* Mo (molybdenum) (Im-3m, No. 229), (111) facet, 5.4 Å thin film: GGA-PBEsol WF 4.10 eV [experimental value: work function = 4.3 eV (single crystal, (111) face, thermionic emission)]
* InGaBi2 (R-3m), (11-20) surface, 4.3 Å film: r²SCAN WF 4.38 eV
* TiSnSe₄, 2D sheet: GGA-PBE WF 5.80 eV
* YGa₂, film, in (11-20) orientation,, with a thickness of about 8 Å: optB88-vdW WF 4.51 eV
* GaAl₂ (Immm, No. 71), (001) facet, 17.4 Å thin film: GGA-PBE WF 4.19 eV
* Ag₂CuAl₂ (C2/m, No. 12), (001) facet, 13.9 Å thin film: PBE+D3(BJ) WF 4.06 eV
* CuInO₂ (copper indium oxide) (P3m1, No. 156), (11-20) facet, 5.1 Å thin film: GGA-PBEsol WF 4.74 eV
* TaNb₃N₄ (Imm2, No. 44), (100) facet, 7.4 Å thin film: GGA-PBEsol WF 4.05 eV